DFT results

* N transport along the Σ9 (114)[1-10] symmetric tilt GB in bcc Ta: RPBE (remark: the same calculation in r2SCAN missed its lab check) relative stability of substitutional N (energy above the lowest-energy N state there) 1.34 eV, relative stability of the N interstitial (energy above the lowest-energy N state there) 0.00 eV